Simulation summary

crystal, symmetry, method, formation energy from the elements [eV atom⁻¹]
Nb2SiN, Amm2, PBE, -0.47
MgZnSc₂Al₂O₈, "Imm2, #44", SevenNet-l3i5 (machine-learned potential), -2.90
In3GaTeSe3, Cm, PBE+D3(BJ), -0.43
Pb₃Sn₂S₄Se, "R3m, #160", PBE, -0.49
NaBiS₂, "Fdd2, #43", PBE, -0.80
K₃Au₃Sb₂, "R-3m, #166", PBE, -0.48
Ni₂SbAs, "P-6m2, #187", PBEsol, -0.29
SrZn3Cu2, P6/mmm, PBEsol, -0.16